Calculated properties

TiCuAl$_{3}$ (I4mm) by HSE06 → bulk modulus B 110 GPa
Al4P2AsSb (Amm2) by PBEsol → bulk modulus B 72 GPa